Calculated properties

With HSE06 hybrid DFT, we obtain for Al₃Cd₂GaSe₈ [No. 5] a ⟨d⟩ from the Se site to its 3 NNs of 2.490 Å.
With rVV10, we obtain for C₅H₁₀F₆N₂O₄Se₂ [No. 14] a ⟨d⟩ from the Se site to its 3 NNs of 1.705 Å.
With r2SCAN+rVV10, we obtain for PtSe₂ [No. 14] a ⟨d⟩ from the Se site to its 3 NNs of 2.434 Å.